First-principles data

Within TASK, O vacancy in the vicinity of the a-Al2O3/a-HfO2 interface (5.5 Å from interface 1 on the amorphous HfO2 side) (remark: one site in one model; a metastable level in HSE06; the same calculation in HSE06 missed its lab check) is found to have a thermodynamic transition level ε(+1/0) relative to the valence band maximum of amorphous HfO2 of 3.79 eV.
Within LAK on r2SCAN geometries, an O vacancy holding one H (charge 0; as H on metal; the missing O was bonded to 1 In, 1 Ga and 1 Zn; nearest metals Ga at 1.9 Å, Zn at 1.9 Å, In at 2.5 Å, Ga at 2.6 Å and In at 2.9 Å) in amorphous form of InGaZnO4 (remark: not checked against measurements; a learned potential made the glass; it may ionize in a larger cell; this form is never the stable one in HSE06) is found to have an RMS field spread σ_B of the whole In, Ga and H EPR hyperfine pattern about its center of gravity of 86.0 mT, a root-mean-square width of the entire electron spin resonance spectrum arising from indium, gallium and hydrogen hyperfine interactions (neglecting the nucleus that broadens it most) of 17.9 mT and a spin delocalization (participation ratio, fraction of the ~170-atom cell) of 0.036.
Within r2SCAN ΔSCF on HSE06 geometries, a Ga atom (bonded to 4 O at 1.83 to 1.88 Å; 3.4 Å from the defect's centre; 4.5 Å into the amorphous InGaZn4O7 from the interface) at N on O's site with added H (charge +6; 4.0 Å into the amorphous InGaZn4O7 from the interface) in a stack of amorphous HfO2 on amorphous InGaZn4O7 (remark: atoms' shifts narrowly missed their lab check; one small model of the interface; includes a wider rearrangement of the stack; an unsure alignment; atoms move off their sites) is found to have a gallium 2p binding energy minus its average over the interior of the amorphous InGaZn4O7 lacking the defect of 0.18 eV.
The reaction SnH3* + H* → SnH2* + H2(g) (elimination from an adsorbed fragment; the group's H leaves with the other site's H) at the two atoms of one dimer (Ge-SnH3 and Ge-H) on otherwise H-saturated Ge(001)(2×1) (surface supercell of 2.56 nm²) was studied in r2SCAN+rVV10, where its d(H–H) at the TS (bond formed) equals 0.78 angstrom, its TS bond length of the Sn–H bond that is cleaved equals 2.33 angstrom, its TS bond length of the Ge–H bond that is cleaved equals 2.53 angstrom and its lower bound on the TS imaginary frequency equals 192 1/cm.